At the r²SCAN level, hydrogen interstitial near the heterointerface of an amorphous HfO2 film on amorphous SiO2 (z = 5.5 Å into a-HfO2 (z = 0 at interface 2), nearest bonded atoms 1 O at q = +2 and 3 Hf at q = -1) (remark: one site in one model; one charge is only metastable; the glass itself may hold the carrier; a charge may be bound only by the small cell; the same calculation in HSE06 missed its lab check) shows a transition level above valence band of amorphous HfO2 (+2/+1) of -0.79 eV. At the HISS level, hydrogen interstitial near the heterointerface of an amorphous HfO2 film on amorphous Al2O3 (z = 0.3 Å into a-Al2O3 (z = 0 at interface 2), nearest bonded atoms 1 O at q = +1 and 2 Hf at q = -1) (remark: one site in one model; not converged with the cell's size; its depth differs with its charge; the same calculation in HSE06 missed its lab check) shows a transition level above valence band of amorphous HfO2 (+1/-1) of 3.80 eV.